First-principles data

When Sc3NS3 (space group Pnma) is calculated with DFT-HSE06, the calculated smallest valence-to-conduction band separation at the same k-point is 2.13 eV, the mass density is 3.29 g/cm3 and the signed distance to the hull of all other phases (positive above) is 85 meV per atom. When ternary skutterudite Ge3Ir2S3 is calculated with DFT-HSE06, the calculated smallest valence-to-conduction band separation at the same k-point is 1.83 eV.